DFT results

According to PBEsol+DMFT, S₄Se₂Sn₂Ti (P3̄m1, No. 164) has a largest long-lived d-shell local moment in the paramagnetic state of 0.060 μB and a largest equal-time local magnetic moment of any d shell of 1.403 μB.
According to PBEsol, Pt₂Te (P6₃/mmc, No. 194) (+3% strain applied along the [11̄00] axis) (remark: without LO-TO splitting) has a highest phonon wavenumber at q = 0 (without LO–TO splitting) of 167 1/cm.
According to AM05, Au₂BaSn₂ (I4/mmm, No. 139) (+4.5% shear deformation between [110] and [001]) (remark: doubtful: it relaxed to a cell whose proportions differ from the given one's by over 8%) has a lowest zone-center optical phonon frequency (negative if imaginary) of 44.35 1/cm.
According to PBEsol, Sc2Sn (P63/mmc) has a c33 of 154.2 GPa, a c44 of 42.08 GPa, an isotropically averaged Drude plasma energy of 3.253 eV, a bare in-plane plasma frequency ω_p,ab of 2.388 eV, a ħω_p,c of 4.511 eV and an orientation-averaged ρλ product of 11.73 10⁻¹⁶ Ω m².